| Formula | Symmetry | System | Functional | Result |
|---|---|---|---|---|
| AlGaNP | P3m1 | (0001) in-plane biaxial strain of +2%, no out-of-plane cell relaxation | DFT-PBE | energy difference ΔE with respect to the unstrained lattice 9.474 meV per atom; average in-plane normal stress (+ tensile, − compressive) 4.713 GPa |
| Ge2NbSi2Ti3 | Pmmm | under +0.75% shear between [001] and [010] | MACE-MPA-0 (machine-learned potential) | energy difference ΔE with respect to the unstrained lattice 0.045 meV per atom; shearing stress 0.123 GPa |
| W3MoSe8 | Imm2 | -2% biaxial strain in the (010) plane | PBE+D3(BJ) | energy difference ΔE with respect to the unstrained lattice 12.11 meV per atom; average in-plane normal stress (+ tensile, − compressive) -4.971 GPa |
| Mg3O5Zn2 | R-3m | +3% [0001] uniaxial strain, lateral dimensions fixed | rigid-ion Morse (force field) | energy difference ΔE with respect to the unstrained lattice 8.297 meV per atom; tension-positive uniaxial stress 9.362 GPa |